| formula | space group | system | functional | remark | result |
|---|---|---|---|---|---|
| H at an interstitial site in amorphous In-Ga-Zn oxide (In:Ga:Zn = 5:1:6 at. ratio) | - | in charge state +1, bonded as H–O(Zn)(In)2 with O–Zn 2.03 Å and O–In 2.25, 2.33 Å, next O 2.41 Å from H | r2SCAN | a learned potential made the glass; this method's wavenumbers just missed their lab check | harmonic O–H stretch wavenumber 3648 cm⁻¹; interatomic distance of the O–H bond 0.971 Å; net charge on H by Bader partitioning 0.57 e |
| SiH3–NHSiH3 + HF reaction in water (Si–N cleavage, cluster model of H-rich nitride or polysilazane) | - | 3 additional explicit water molecules, 1 M etchant, associative mechanism | ωB97M-V/C-PCM//B3LYP-D4 | this method missed its lab check; ωB97M-V's Si-N barriers are far below those from measured etch rates | Δ‡G at 25 °C (greatest increase from the reactants or any preceding local minimum) 65.6 kJ/mol; log10 k (Eyring, per bond, k in s⁻¹, 25 °C, 1 M etchant) 1.3 |
| Ti_Se in free-standing monolayer 2H-WSe2 | - | - | rev-vdW-DF2 | not checked against measurements | formation energy when neutral (from hcp Ti and solid Se) 2.76 eV |
| Cu | Fm-3m | Rh on Cu's site at the top of the slip by 1/2[1-10] on (110) | PBEsol on r2SCAN geometries | not checked against measurements | ΔE_seg (site adjacent to the fault plane, nearest position, negative = segregation favored) 0.212 eV; ΔE_seg (most favorable site near the fault, negative = segregation favored) 0.006 eV |
| Ni2Al3 | P-3m1 | randomly placed Al atoms on Ni sites, concentration 8% on the nickel sublattice, 3.0 per 100 sites overall | PBEsol | - | RMS atomic displacement from lattice sites 0.09 Å; largest principal strain against the perfect crystal at equal volume (in any cell, uncertain by up to 2 points) 0.3 % |
| an O vacancy near the interface of amorphous Al2O3 on amorphous In3GaZn2O8 | - | 6.7 Å into the amorphous In3GaZn2O8 from interface 2, total charge 0, reaction: the O vacancy + H2 → 2 H on its cations | RPBE + transition-state theory with a kT/h prefactor | one path at one site in one model; an end point may not be fully relaxed; more than one step, with one saddle converged; not checked against measurements | log10(k_rev/s⁻¹) with zero-point energy correction at 125 °C 6.3; log10(k_rev/s⁻¹) with zero-point energy correction at 400 °C 9.2 |
| monoclinic zirconia | - | Al dopant on a Zr site adjacent to an O vacancy, charge +1, on the O site with 3 Zr at 2.05 to 2.16 Å, atom: Al with 5 O at 1.82 to 2.02 Å, part of the defect | r2SCAN | - | ground-state Bader charge of Al 2.50 e |
| polar orthorhombic (Pca21) ZrO2 with Y on 6.25% of the cation sites and compensating vacancies on 1.56% of the O sites | - | (111) film at +1% biaxial strain, one quasi-random Zr30Y2O63 cell | HSE06 on r2SCAN+rVV10 geometries | not checked against measurements | calculated Eg (counting any defect levels) 4.87 eV |
| bixbyite In2O3 | Ia-3 | K on In's site, on the 8a site with 6 O neighbours at a mean 2.18 Å, in the growth that favours it most, with chemical potentials relative to the elements of -2.09 eV for K and -2.98 eV for In | r2SCAN with HSE06 band edges | not checked against measurements | formation energy (charge -2, Fermi level at VBM) 7.28 eV |
| alpha-quartz SiO2 | P3221 | N on O's site, in its lowest form at each charge | DD-r2SCAN | not checked against measurements | defect relaxation volume in charge state +1 at EF = E_VBM 3.3 Å^3; V_rel (q = +1, EF = CBM) 24.0 Å^3 |
| InGaZnO4 in the amorphous state | - | Zn atom (bonded to 4 O; 2.91 Å from the defect) at an O vacancy holding one H (charge -1; as H on metal; the missing O was bonded to 1 Ga and 2 Zn; nearest metals Zn at 1.9 Å, Ga at 2.0 Å, Zn at 2.1 Å, Ga at 2.6 Å and Zn at 2.9 Å) | r2SCAN | not checked against measurements; a learned potential made the glass; metals trap two of the electrons, and in HSE06 such forms are almost never as stable as charge +1; includes a lasting rearrangement of the glass; without the cell's charged background, about 0.2 eV higher per unit of positive charge; with the core hole its sign may differ | initial-state ΔBE(Zn 1s) vs. the Zn mean in the defect-free film 0.00 eV; defect-induced initial-state shift in the Zn 1s binding energy of the same atom 0.07 eV |
| gaseous 1-ethylcyclopentadiene (EtCpH) | - | C atom (bonded to 3 H and C), free molecule | HSE06 ΔSCF on r2SCAN+rVV10 geometries | - | C 1s core-electron binding energy (CEBE) relative to vacuum after calibration to a single measured line 290.52 eV; C 1s core-level shift with respect to C bound to 4 H atoms in gaseous CH4 -0.32 eV |
| HfO2 (hafnium oxide) | Pca21 | Ta dopant on a Hf site | DD-RSH-CAM | spin-orbit coupling matters here, and is left out; less sure for a partly filled d or f shell; this method missed its lab check | ε(+1/0) − Ev 5.31 eV; Ec − ε(+1/0) 1.79 eV; ε(0/-1) − Ev 5.79 eV; Ec − ε(0/-1) 1.32 eV; ε(-1/-3) − Ev 6.09 eV; Ec − ε(-1/-3) 1.02 eV |
| antipolar orthorhombic (Pbca) HfO2 with Sc on 12.5% of the cation sites and Ta on 12.5% of the cation sites | - | stress-free, one quasi-random Hf24Sc4Ta4O64 cell | r2SCAN | not checked against measurements | relative energy with respect to the ferroelectric Pca2_1 phase -14.7 meV per formula unit |
| the first transition state in the aqueous cleavage of the Ga-P bond of Ga(OH)2(H2O)-PH2 (a cluster model of GaP) by water | - | 1 further explicit water, in pure water, hydrolysis; at this point: 3 H transfers | B3LYP-D4/C-PCM | - | length of the Ga–P bond to the leaving group 2.378 Å; abs(ν_imag) 1140 cm⁻¹ |
| clean (111) surface of Rh | - | reaction Cl* + H* → HCl (ligand's removal by adsorbed hydrogen; following HCl → Cl* + H*), lateral cell area of 0.99 nm² | r2SCAN+rVV10 | not checked against measurements; r2SCAN+rVV10's magnetism here may be an artefact | reaction energy with products at infinite separation 2.12 eV; reaction energy to the adsorbed products, before desorption 1.69 eV; product desorption energy 0.43 eV |